| compound | case | functional | atoms-in-molecules (AIM) Bader charge of Hf [e] | overall QTAIM (Bader) charge of the ligands [e] | Δz(Hf), outward positive [Å] | shortest bond length between the Hf atom and the surface [Å] | number of surface bonds retained by the Hf atom |
|---|---|---|---|---|---|---|---|
| HfF4(100) with one added HfF4 unit | added Hf atom (originally bonded to 6 F) carrying 3 OCH3 (the surface has 3 F fewer), 1.52 nm² cell | r2SCAN+rVV10 | 2.78 | -1.82 | 0.72 | 2.20 | 2 |